Simulation summary

Compound	Symmetry	Case	Functional	Remark	Defect formation energy [eV]
LaYPd5Zn5	P3m1	neutral Zn-on-Pd antisite (next to 3 La, 3 Pd and 6 Zn), 36-atom cell, from the pure elements	DFT-PBE	doubtful: it includes the strain energy of another functional's geometry	0.83
Ti₂HfN₃	P3̄m1, no. 164	neutral hafnium-site vacancy, 48 atoms per supercell, pure elements as reference	DFT-PBEsol	doubtful	3.02
BiCoZr	F4̄3m, no. 216	neutral antisite bismuth on the cobalt sublattice, 24 atoms per supercell, pure elements as reference	RPBE	doubtful: it includes the strain energy of another functional's geometry	7.67
ordered GaP₀.₆As₀.₄	Cm, no. 8	neutral gallium-site vacancy (site 1 of 5), 30 atoms per supercell, pure elements as reference	DFT-PBEsol	doubtful	2.85